{"formula": "MgGaAlSe3Te", "sg": "P1", "case": "neutral Ga-on-Te antisite defect, 35-atom cell, from the pure elements", "xc": "WC", "remark": "doubtful: it includes the strain energy of another functional's geometry", "E_f [eV]": 2.50}
{"formula": "CuBSSe", "sg": "I2_12_12_1", "case": "neutral vacant Cu site, 32-atom cell, from the pure elements", "xc": "DFT (PBEsol)", "E_f [eV]": 0.37}
{"formula": "Pb6SnSSe6", "sg": "Cm", "case": "neutral vacant Pb site (site 3 of 6), 42-atom cell, from the pure elements", "xc": "r2SCAN+rVV10", "remark": "doubtful: it includes the strain energy of another functional's geometry", "E_f [eV]": 2.19}
{"formula": "Cu2ZnAlTe4 (copper zinc aluminum telluride)", "sg": "I-42m", "case": "neutral Al-on-Cu antisite defect, 32-atom cell, from the pure elements", "xc": "HSE06 hybrid DFT", "remark": "doubtful: it includes the strain energy of another functional's geometry", "E_f [eV]": -1.82}
{"formula": "NbW3S3Se5", "sg": "P3m1", "case": "neutral Nb-on-W antisite defect (site 3 of 3), 36-atom cell, from the pure elements", "xc": "rVV10", "E_f [eV]": -0.88}
{"formula": "Ba-Pd-Ga compound BaPd3Ga2", "sg": "P6/mmm", "case": "neutral vacant Ga site, 36-atom cell, from the pure elements", "xc": "PET-OMat-S (machine-learned potential)", "E_f [eV]": 1.43}
{"formula": "SrCaTi2O6 (strontium calcium titanium oxide)", "sg": "I-42m", "case": "neutral vacant Ti site, 40-atom cell, from the pure elements", "xc": "r2SCAN meta-GGA", "E_f [eV]": 16.52}
{"formula": "HfNb2VN4 (hafnium niobium vanadium nitride)", "sg": "P3m1", "case": "neutral vacant N site (next to 3 Hf and 3 Nb), 32-atom cell, from the pure elements", "xc": "r2SCAN meta-GGA", "remark": "doubtful", "E_f [eV]": 3.53}
{"formula": "Ti4PdS8 (titanium palladium sulfide)", "sg": "F-43m", "case": "neutral vacant Pd site, 52-atom cell, from the pure elements", "xc": "PET-MAD-S 1.6 (machine-learned potential)", "E_f [eV]": 0.14}
{"formula": "La-Rh-Sn compound LaRhSn3", "sg": "I4mm", "case": "neutral vacant Sn site (9-fold site), 25-atom cell, from the pure elements", "xc": "PET-OMAD-S (machine-learned potential)", "E_f [eV]": 1.55}
{"formula": "Ru-Rh-Co compound RuRhCo", "sg": "I4mm", "case": "neutral vacant Rh site, 27-atom cell, from the pure elements", "xc": "HSE06 hybrid DFT", "remark": "doubtful: it includes the strain energy of another functional's geometry", "E_f [eV]": 1.66}
{"formula": "TaNbC2 (tantalum niobium carbide)", "sg": "R3m", "case": "neutral vacant C site (site 1 of 2), 28-atom cell, from the pure elements", "xc": "PET-OMAD-S (machine-learned potential)", "E_f [eV]": 1.21}
{"formula": "Mg3Y3PdCuGa", "sg": "P3", "case": "neutral Y self-interstitial, 27-atom cell, from the pure elements", "xc": "r2SCAN meta-GGA", "E_f [eV]": 3.40}
{"formula": "V6MnIn", "sg": "Pm-3", "case": "neutral In vacancy, 32-atom cell, from the pure elements", "xc": "vdW-DF-cx", "remark": "doubtful: it includes the strain energy of another functional's geometry", "E_f [eV]": 2.91}
{"formula": "MgGe2I6", "sg": "P-1", "case": "neutral Mg interstitial, 36-atom cell, from the pure elements", "xc": "rVV10", "E_f [eV]": 0.44}
{"formula": "TiTe (titanium(II) telluride)", "sg": "I4_1md", "case": "neutral N interstitial, 36-atom cell, Ti-rich", "xc": "PET-OMat-S (machine-learned potential)", "E_f [eV]": -0.48}